Computed values

compound  space group  functional  ΔE_f [eV atom⁻¹]
NaTl-type LiZn  Fd-3m  r2SCAN meta-GGA  -0.21